First-principles data

When the (Cl_O–Mg_Zr) defect complex in baddeleyite (ZrO2) (charge +3, at a 3-fold site of O, C1 symmetry, atom: the defect's Cl, with 2 O, 1 Mg and 3 Zr as neighbours) is calculated with PBEsol at r2SCAN's lattice, the ω_E (stiffest axis, all other atoms clamped) is 432 cm^-1.